Calculated properties

Crystal	Space group	Functional	N(E_F) including spin-orbit coupling [per eV per atom]
Ba8RhCuAu2	P2/m	r2SCAN	0.61